DFT results

Formula  Symmetry  Case  Functional  Remark  Result
Sr2RuSnO6  I4/m  -1.6% uniaxial strain along [001]  DFT (PBEsol)  -  density of states within about 0.2 eV of the Fermi energy 0.404 states/eV per atom; degree of spin polarisation around EF -99.12 %; maximum site-projected spin moment 1.352 Bohr magnetons
NbWO5  Amm2  -1.2% biaxial strain in the (001) plane  DFT (PBE)  -  density of states within about 0.2 eV of the Fermi energy 0.439 states/eV per atom; E_strain 5.605 meV atom⁻¹; mean in-plane stress σ∥ (positive = tensile) -5.779 GPa
hexagonal ScTaSbP  P-6m2  +2.4% uniaxial strain along [1-100], other dimensions held  DFT (PBEsol)  -  density of states within about 0.2 eV of the Fermi energy 0.402 states/eV per atom; E_strain 5.332 meV atom⁻¹; longitudinal stress in uniaxial tension (+) or compression (−) 3.768 GPa
GeGa2Te4  R3m  -  DFT (r2SCAN)  doubtful  density of states within about 0.2 eV of the Fermi energy 0.208 states/eV per atom
tetragonal Fe5Co2Pt2Ni  P4/mmm  -1% uniaxial strain along [110]  DFT (PBEsol)  -  density of states within about 0.2 eV of the Fermi energy 0.806 states/eV per atom; degree of spin polarisation around EF -53.75 %; maximum site-projected spin moment 2.735 Bohr magnetons; E_strain 0.752 meV atom⁻¹; longitudinal stress in uniaxial tension (+) or compression (−) -1.870 GPa
monoclinic Co3Pd2Ni3  Pm  -  DFT (PBE)  -  density of states within about 0.2 eV of the Fermi energy 1.291 states/eV per atom; degree of spin polarisation around EF -77.13 %; maximum site-projected spin moment 1.859 Bohr magnetons
Si2CGe  R3m  -  DFT (r2SCAN)  -  density of states within about 0.2 eV of the Fermi energy 0.070 states/eV per atom
MnFeCo3Ni3  R-3m  +1.5% biaxial strain in the (0001) plane  DFT (PBE)  -  density of states within about 0.2 eV of the Fermi energy 1.144 states/eV per atom; degree of spin polarisation around EF -25.69 %; maximum site-projected spin moment 2.838 Bohr magnetons